r2SCAN+rVV10 run on orthorhombic BaZnCl4 (space group Pbcn, no. 60) finished: magnetic moment = 0.0 μB per atom
r2SCAN meta-GGA run on trigonal Li7In2 (space group P-3m1, no. 164) finished: magnetic moment = 0.0 μB per atom
DD-r2SCANH with spin-orbit coupling run on NaAlTe2 (space group I4/mcm) finished: DD-r2SCANH minimum direct gap minus fundamental gap = 0.11 eV
HSE06, on the structure from r2SCAN, of the electrons alone, at long wavelengths run on palmierite-type Ba3Nb2O8 finished: refractive index from the HSE06 hybrid functional = 1.852, HSE06 birefringence = 0.031
HSE06 hybrid DFT run on CuPS (space group Pnma) finished: computed E_gap = 0.5 eV
r2SCAN meta-GGA run on Mg4CdSe5 (space group P3m1) finished: volume per atom = 27 A^3/atom
r2SCAN, with independent particles run on orthorhombic Ta2NbB4 (space group Immm, no. 71) finished: imaginary refractive index k of the film at 365 nm = 2.51, thin-film refractive index (n) at λ = 365 nm = 2.80
DFT (PBEsol) run on hexagonal Co3InSn2 (space group P6/mmm, no. 191) finished: modulus of rigidity (G) = 66 GPa, E = 171 GPa
r2SCAN meta-GGA run on TaV2W2Si10 (space group I4/mmm) finished: compression modulus = 206 GPa
DD-RSH-CAM with spin-orbit coupling run on Ba2OTe (space group P4/nmm) finished: computed excess of the smallest direct bandgap over the fundamental bandgap at the DD-RSH-CAM level = 0.00 eV
r2SCAN meta-GGA run on orthorhombic Mg4CoCu3 (space group Pmm2, no. 25) finished: largest site-resolved magnetic moment = 1.71 μB, magnetisation μ_0M = 0.15 T, abs(P(E_F)) = 4 %, lowest energy among non-FM spin configurations, referenced to FM = 5 meV per magnetic atom
r2SCAN meta-GGA run on hexagonal Rb3Se2S(10-10) slab (space group P-62m, no. 189) finished: surface formation energy = 0.3 J/m2